Computed values

interstitial H near the interface of amorphous Al2O3 on amorphous In3GaZn2O8 (5.3 Å into the amorphous In3GaZn2O8 from interface 1, bonded to 1 O at charge +1, bonded to 1 In + 1 Zn at charge -1) was studied in TASK (remark: one site in one model; one charge is only metastable; the same calculation in HSE06 missed its lab check), where its (+1/-1) charge transition level above the a-In$_{3}$GaZn$_{2}$O$_{8}$ VBM equals 2.65 eV.
interstitial oxygen near the interface between amorphous HfO$_{2}$ and the underlying amorphous In$_{3}$GaZn$_{2}$O$_{8}$ (d = 2.8 Å from interface 1 into a-HfO$_{2}$, first shell: 3 Hf / 1 O (charge +2), 3 Hf (charge -2)) was studied in hybrid DFT (HSE06) (remark: one site in one model; includes a wider rearrangement of the stack; the defect moves or rebonds away from this site; this method missed its lab check), where its (0/-2) charge transition level above the a-In$_{3}$GaZn$_{2}$O$_{8}$ VBM equals 1.13 eV, its trap level (0/-2) below E$_{C}$ of a-In$_{3}$GaZn$_{2}$O$_{8}$ equals 1.13 eV, its (0/-2) charge transition level above the a-HfO$_{2}$ VBM equals 1.57 eV and its trap level (0/-2) below E$_{C}$ of a-HfO$_{2}$ equals 3.98 eV.